Calculated properties

Ni4TiGeO8 (space group F-43m) | r2SCAN | magnetic moment: 0.00 μB per atom
AlSb24As7S48 (space group No. 8) | r²SCAN+D4 | magnetic moment: 0.00 μB per atom
CoOs3 (space group No. 194) | r2SCAN | magnetic moment: 0.00 μB per atom
SrMg2As2 (space group No. 164) | r2SCAN | magnetic moment: 0.00 μB per atom
Hg4CdSe5 (space group No. 119) | r2SCAN | magnetic moment: 0.00 μB per atom
aluminium monoselenide (space group No. 194) | r²SCAN+rVV10 | magnetic moment: 0.00 μB per atom
CCPSe (space group No. 14) | r²SCAN+rVV10 (remark: the magnetic order is undecided) | magnetic moment: 0.30 μB per atom
La4Ir (space group No. 141) | r2SCAN (remark: the magnetic order is undecided) | magnetic moment: 0.16 μB per atom
Cs2Th3Te6 (space group C2/m) | r²SCAN+rVV10 | magnetic moment: 0.00 μB per atom
tetragonal spinel lithium zinc niobate | HSE06 | magnetic moment: 0.00 μB per atom
In2SbSe (space group No. 141) | r2SCAN | magnetic moment: 0.00 μB per atom
Sr3Ge2O7 (space group No. 11) | r²SCAN+rVV10 | magnetic moment: 0.00 μB per atom
Cd2ZnSe3 (space group No. 36) | r2SCAN | magnetic moment: 0.00 μB per atom
SrBi2O6 (space group P-31m) | HSE06 | magnetic moment: 0.00 μB per atom
La5Te4I (space group R-3m) | r2SCAN | magnetic moment: 0.00 μB per atom
ScNi2Al (space group No. 225) | r2SCAN | magnetic moment: 0.00 μB per atom
Bi8MnSb3S16Br4 (space group No. 2) | r²SCAN+rVV10 (remark: the magnetic order is undecided) | magnetic moment: 0.13 μB per atom
Ti3Se2S4 (space group No. 156) | r²SCAN+D4 | magnetic moment: 0.00 μB per atom
LaBi3S6 (space group P21/m) | r2SCAN | magnetic moment: 0.00 μB per atom
Na3Sr3GaAs4 (space group No. 186) | r2SCAN | magnetic moment: 0.00 μB per atom
Ag2In2Te3Se (space group C2) | r²SCAN+rVV10 | magnetic moment: 0.00 μB per atom
half-Heusler ScAuSn (space group No. 216) | r2SCAN | magnetic moment: 0.00 μB per atom
Sr3PdSb2 (space group No. 62) | r²SCANh | magnetic moment: 0.00 μB per atom
Ba5PbTa36O96 (space group No. 5) | r2SCAN | magnetic moment: 0.00 μB per atom